Computed values

Compound  System  Theory  Remark  Result
α-AlF3(01-12) at its sixfold-coordinated site  ligand transfer F* + Zn(CH3)2 → CH3* + ZnF(CH3), which hands CH3 to a top Al atom (originally bonded to 6 F), periodic surface cell, 1.92 nm² in area  r²SCAN+rVV10  -  zero-point correction to the adsorption energy before reaction 0.08 eV; zero-point correction to the reaction energy (from the separated reactants to the separated products) 0.00 eV
Ge(100)-(2×1), with one H on each dimer atom  etch step (*Ge)GeF3 + HCl(g) → *GeH + GeClF3(g) (HCl breaking the last Ge-Ge back bond; once the site has reacted with 2 HF), 1.28 nm² cell  r²SCAN+rVV10  -  zero-point correction to the adsorption energy before reaction 0.04 eV
clean TiN(100)  etch step NF3(g) → 2 F (each on 1 Ti) + NF (on 2 Ti) (NF3 breaking its N-F bond), periodic surface cell, 1.16 nm² in area  r²SCAN+rVV10  -  zero-point correction to the adsorption energy before reaction 0 eV; zero-point correction to the reaction energy (from the separated reactants to the product) -0.02 eV
a-SiO2 with 4.1 OH/nm²  reaction O-H* + SiMe3(NC4H8) → O-SiMe3* + pyrrolidine (first ligand exchange), slab model with a 1.45 nm² lateral cell  r²SCAN+rVV10  one patch of a glass that a learned potential made  zero-point correction to the adsorption energy before reaction -0.04 eV; zero-point correction to the reaction energy (from the separated reactants to the separated products) 0.05 eV
AlN(10-10), with one NH2 on each top Al and one H on each top N  reaction N-H* + Hf(NEtMe)4 → N-Hf(NEtMe)3* + HNEtMe (first ligand exchange), 0.93 nm² cell  r²SCAN+rVV10  -  zero-point correction to the adsorption energy before reaction 0.03 eV; zero-point correction to the reaction energy (from the separated reactants to the separated products) 0.02 eV
hydrogen-passivated (2×1) reconstruction of the silicon (001) surface, outside the reaction site  reaction GeH4(g) → GeH3* + H* (dissociative adsorption) at neighbouring atoms of two dimers in one row (bare Si and bare Si), slab model with a 2.36 nm² lateral cell  r²SCAN+rVV10  -  zero-point correction to the adsorption energy before reaction -0.01 eV; zero-point correction to the reaction energy (from the separated reactants to the product) 0.05 eV
pristine W(110) surface  reaction RuCp2 → Ru(C5H5)* + C5H5* (dissociative adsorption), slab model with a 1.13 nm² lateral cell  r²SCAN+rVV10  -  zero-point correction to the adsorption energy before reaction -0.13 eV; zero-point correction to the reaction energy (from the separated reactants to the product) -0.12 eV
GaP (001) (clean, 2x4 mixed-dimer reconstruction)  reaction Zn(CH3)2(g) → ZnCH3* + CH3* (dissociative adsorption; ZnCH3 goes to the P atom and CH3 to the Ga atom) at the two atoms of one dimer (bare Ga and bare P), slab model with a 2.36 nm² lateral cell  r²SCAN+rVV10  -  zero-point correction to the adsorption energy before reaction 0.02 eV; zero-point correction to the reaction energy (from the separated reactants to the product) 0.05 eV
bare anatase TiO2(101)  etch step CCl4(g) → CCl3 (near the surface, with no covalent bond to it) + Cl (on 1 Ti), where the CCl3 is held as a cation (CCl4 breaking its C-Cl bond), 1.16 nm² cell  r²SCAN+rVV10  -  zero-point correction to the adsorption energy before reaction 0.02 eV; zero-point correction to the reaction energy (from the separated reactants to the product) 0.01 eV
hydroxylated monoclinic HfO2(-111), with 2.3 terminal OH and 2.3 bridging OH per nm²  etch step HCl(g) → Cl (on 1 Hf) + H (on 1 O) (HCl splitting its H-Cl bond, starting over Hf and O), 1.31 nm² cell  r²SCAN+rVV10  -  zero-point correction to the adsorption energy before reaction 0.06 eV; zero-point correction to the reaction energy (from the separated reactants to the product) 0.17 eV
β-Si3N4(0001) with 6.0 NH2 and 6.0 NH per nm²  reaction N-SiH2(NEt2)* + N → N-SiH(NEt2)* + NH (hydrogen abstraction by a radical; following N-H* + SiH2(NEt2)2 → N-SiH2(NEt2)* + HNEt2; the grafted Si is bonded to one NH of the surface), 1.50 nm² cell  r²SCAN+rVV10  no other adsorption site was searched  zero-point correction to the adsorption energy before reaction 0.01 eV
4H-SiC (11-20) surface with the remaining sites H-covered  reaction SiH2Cl2(g) → SiH2Cl* + Cl* (dissociative adsorption; SiH2Cl goes to the C atom and Cl to the Si atom) at two bonded surface atoms (bare Si and bare C), slab model with a 1.07 nm² lateral cell  r²SCAN+rVV10  -  zero-point correction to the adsorption energy before reaction 0.02 eV; zero-point correction to the reaction energy (from the separated reactants to the product) 0.09 eV
bare Cu2O(111)  ligand transfer O* + SOCl2 → O-SOCl* + Cl*, which hands Cl to a top Cu atom (originally bonded to 1 O), 1.24 nm² cell  r²SCAN+rVV10  -  zero-point correction to the adsorption energy before reaction 0.02 eV; zero-point correction to the reaction energy (from the separated reactants to the product) 0.02 eV
bare amorphous InGaZnO4  etch step *ZnF + HF(g) → *ZnF-F + H (on 1 O) (HF splitting its H-F bond; once the site has reacted with 1 HF), at a site with one Zn that starts bonded to F at 1.96, O at 1.96, O at 1.98 and O at 2.04 Å, 1.16 nm² cell  r²SCAN+rVV10  one patch of a glass that a learned potential made; the reference surface relaxed to a lower form  zero-point correction to the adsorption energy before reaction 0.05 eV; zero-point correction to the reaction energy (from the separated reactants to the product) 0.06 eV
ZnF2(110)  ligand transfer F* + BCl3 → Cl* + BFCl2, which hands Cl to a top Zn atom (originally bonded to 5 F), periodic surface cell, 1.65 nm² in area  r²SCAN+rVV10  -  zero-point correction to the adsorption energy before reaction 0.05 eV; zero-point correction to the reaction energy (from the separated reactants to the separated products) 0.01 eV
pristine Co(0001) surface  reaction MoO2Cl2 → MoOCl2* + O* (dissociative adsorption), slab model with a 0.84 nm² lateral cell  r²SCAN+rVV10  -  zero-point correction to the adsorption energy before reaction -0.01 eV
GaF3(01-12) at its fivefold site  ligand transfer F* + Al(CH3)3 → CH3* + AlF(CH3)2, which hands CH3 to a top Ga atom (originally bonded to 5 F), periodic surface cell, 2.01 nm² in area  r²SCAN+rVV10  a ligand has nearly transferred in the adsorbed state  zero-point correction to the adsorption energy before reaction 0.02 eV
bare WC(0001), ending in W  etch step CH3F(g) → CH2 (on 3 W) + F (on 1 W) + H (on 3 W) (CH3F breaking its C-F bond), periodic surface cell, 0.88 nm² in area  r²SCAN+rVV10  -  zero-point correction to the adsorption energy before reaction 0.04 eV; zero-point correction to the reaction energy (from the separated reactants to the product) -0.22 eV
a-Ta2O5 (4.7 OH/nm²)  etch step *Ta + *OH + HF(g) → *Ta-F + H2O(g) (HF turning OH into H2O), at a site with one Ta that starts bonded to O at 1.88, O at 1.93, O at 1.98, O at 2.01, O at 2.02 and O at 2.14 Å, 1.27 nm² cell  r²SCAN+rVV10  one patch of a glass that a learned potential made; the surface is metastable, as it has a lower form  zero-point correction to the adsorption energy before reaction 0.07 eV; zero-point correction to the reaction energy (from the separated reactants to the separated products) 0.07 eV
Cl-covered Si(001)-2×1  reaction SiH4(g) + Cl* → H* + SiH3Cl(g) (exchange with a surface group; the two bonds swap partners) at a surface Ge atom next to Ge, 2.36 nm² cell  r²SCAN+rVV10  -  zero-point correction to the adsorption energy before reaction 0.03 eV
clean InAs(001)(2×4)-β2  reaction AsH3(g) → AsH2* + H* (dissociative adsorption) at the two atoms of one dimer (bare As and bare As), dimer of the uppermost layer, lateral cell area of 2.96 nm²  r²SCAN+rVV10  -  zero-point correction to the adsorption energy before reaction 0.04 eV; zero-point correction to the reaction energy (from the separated reactants to the product) 0.04 eV
GaAs(110), with one OH on each top Ga and one H on each top As  etch step *Ga + *AsH2 + HCl(g) → *Ga-Cl + AsH3(g) (HCl turning AsH2 into AsH3; once the site has reacted with 1 HCl), periodic surface cell, 1.35 nm² in area  r²SCAN+rVV10  other bonds change too; the surface is metastable, as it has a lower form  zero-point correction to the adsorption energy before reaction 0.05 eV
clean Al0.25Ga0.75N (10-10)  reaction Ga(CH3)3(g) → Ga(CH3)2* + CH3* (dissociative adsorption; Ga(CH3)2 goes to the N atom and CH3 to the Ga atom) at two bonded surface atoms (bare Ga and bare N), slab model with a 1.29 nm² lateral cell  r²SCAN+rVV10  one random arrangement of the alloy  zero-point correction to the adsorption energy before reaction 0.06 eV; zero-point correction to the reaction energy (from the separated reactants to the product) 0.07 eV
Ir(111), with a quarter layer of O in fcc hollows (2×2)  etch step HBr(g) → Br (on 1 Ir) + H (on 1 O) (HBr splitting its H-Br bond, starting over Ir and O), periodic surface cell, 1.02 nm² in area  r²SCAN+rVV10  -  zero-point correction to the adsorption energy before reaction 0.03 eV; zero-point correction to the reaction energy (from the separated reactants to the product) 0.14 eV
hexagonal wurtzite ZnO(0001) surface hydroxylated with 5.6 bridge-bonded OH per nm²  reaction O-H* + GaCl3 → O-GaCl2* + HCl (first ligand exchange), slab model with a 1.08 nm² lateral cell  r²SCAN+rVV10  the polar slab has an unscreened field  zero-point correction to the adsorption energy before reaction 0.07 eV; zero-point correction to the reaction energy (from the separated reactants to the separated products) -0.08 eV